Computed values

AgMnO2 in No. 12, (010) facet, d_slab = 8.6 Å
functional: TM
remark: not the ground state
ionization potential: 4.12 eV

Ta2Ru5As in No. 55
functional: HSE06
computed E_g: 0.00 eV

wolframite-type magnesium molybdate, Mn_{Mo} defect, 1 in every 4 substituted
functional: r2SCAN
net μ_spin per cell: 1 Bohr magnetons
largest local magnetic moment (spin contribution): 1.501 Bohr magnetons

RhCo3 in P63/mmc, (0001) surface, 6.1 Å film
functional: PBEsol
mean nearest-neighbour distance: 2.453 Å
separation of the film's two opposite outermost atomic planes: 4.055 Å
closest atom–atom distance: 2.434 Å